{"compound": "VTa3O10", "space_group": "Pm, no. 6", "system": "-1.5% (001) biaxial strain", "method": "PET-MAD-S 1.6 (machine-learned potential)", "energy relative to the unstrained cell [meV/atom]": 5.284, "mean in-plane stress, positive in tension [GPa]": -4.631}